DFT results

Formula, Case, Method, Remark, Interlayer spacing between the last cation layer of the film and the first electrode layer [Å], Buckling of the interfacial electrode plane [Å], Areal Bader charge density of the nearer half of the electrode [e/nm²], Bader atomic charge averaged over the film's outermost N atoms [e], Maximum protrusion of film nitrogen beyond the film's outermost cations [Å]
short-circuited Re(0001)/wurtzite Al0.67Sc0.33N(0001)/Re(0001) capacitor, "8 cation planes thick, ordered alloy with zigzag chains of the rarer cation, hcp Re strained to fit the film, abrupt single-domain model, at the interface that the polarization points away from", r2SCAN+rVV10, not checked against measurements, 2.50, 0.23, 2.69, -1.96, 0.85